## gaseous SnMeEt⁻, doublet, anion of: ethyl(methyl)tin
ωB97X-D3(BJ) results
Sn-C distance (center to ligand): 2.243 Å
C-Sn-C angle: 92 degrees

## gaseous SnMe3(OPh), name: trimethyl(phenoxo)tin
ωB97X-D3(BJ) results
Sn-C distance (center to ligand): 2.125 Å
Sn-O distance: 2.000 Å
smallest C-Sn-C angle: 114 degrees
largest C-Sn-C angle: 115 degrees
smallest C-Sn-O angle: 100 degrees
largest C-Sn-O angle: 107 degrees

## gaseous SnMe3(NEt2), name: (diethylamido)trimethyltin
ωB97X-D3(BJ) results
Sn-C distance (center to ligand): 2.131 Å
Sn-N distance: 2.039 Å
smallest C-Sn-C angle: 110 degrees
largest C-Sn-C angle: 111 degrees
smallest C-Sn-N angle: 106 degrees
largest C-Sn-N angle: 110 degrees

## gaseous Sn(iBu)4
PBE0-D3(BJ) results
Sn-C distance (centre to ligand): 2.166 Å
intrinsic atomic orbital charge on the central Sn: 1.05 e
Bader charge on the central Sn: 1.54 e

## gaseous SnEt4, name: tetraethyltin
ωB97X-D3(BJ) results
Sn-C distance (center to ligand): 2.143 Å
smallest C-Sn-C angle: 108 degrees
largest C-Sn-C angle: 111 degrees

## gaseous SnMeBr, name: bromo(methyl)tin
ωB97X-D3(BJ) results
Sn-C distance: 2.164 Å
Sn-Br distance: 2.509 Å
Br-Sn-C angle: 94 degrees

## gaseous SnMe2(OH)2
PBE0-D3(BJ) results
Sn-C distance (centre to ligand): 2.125 Å
Sn-O distance (centre to ligand): 1.976 Å
intrinsic atomic orbital charge on the central Sn: 1.55 e
Bader charge on the central Sn: 2.01 e

## gaseous SnMe2(SiH3), name: dimethyl(silyl)tin
ωB97X-D3(BJ) results
Sn-C distance (center to ligand): 2.149 Å
Sn-Si distance: 2.546 Å
C-Sn-C angle: 107 degrees
C-Sn-Si angle: 111 degrees

## gaseous SnMe2Cl2, name: dichlorodimethyltin
ωB97X-D3(BJ) results
Sn-C distance (center to ligand): 2.111 Å
Sn-Cl distance (center to ligand): 2.323 Å
C-Sn-C angle: 122 degrees
C-Sn-Cl angle: 107 degrees
Cl-Sn-Cl angle: 106 degrees

## gaseous SnMe3(OCH2CF3), name: trimethyl(2,2,2-trifluoroethoxo)tin
ωB97X-D3(BJ) results
Sn-C distance (center to ligand): 2.120 Å
Sn-O distance: 2.000 Å
smallest C-Sn-C angle: 113 degrees
largest C-Sn-C angle: 115 degrees
smallest C-Sn-O angle: 101 degrees
largest C-Sn-O angle: 107 degrees

## gaseous Sn(iPr)(NMe2)3
PBE0-D3(BJ) results
Sn-C distance (centre to ligand): 2.159 Å
shortest Sn-N distance (centre to ligand): 2.021 Å
longest Sn-N distance (centre to ligand): 2.033 Å
intrinsic atomic orbital charge on the central Sn: 1.37 e
Bader charge on the central Sn: 2.00 e

## gaseous Sn(vinyl)2⁻, doublet, anion of: divinyltin
ωB97X-D3(BJ) results
Sn-C distance (center to ligand): 2.193 Å
C-Sn-C angle: 93 degrees

## gaseous SnMe2(OMe)2
PBE0-D3(BJ) results
Sn-C distance (centre to ligand): 2.125 Å
Sn-O distance (centre to ligand): 1.974 Å
intrinsic atomic orbital charge on the central Sn: 1.54 e
Bader charge on the central Sn: 2.00 e